{"compound": "ZrB2", "space_group": "P6/mmm", "system": "C interstitial migration, on the way C takes a site of B and pushes that atom out, at the highest saddle for diffusion in three dimensions, C next to 2 B and 2 Zr", "method": "r²SCAN", "shortest C-B distance [Å]": 1.58, "shortest C-Zr distance [Å]": 1.97, "distance of C from the nearest ideal B site [Å]": 1.56, "length of C's hop [Å]": 1.99}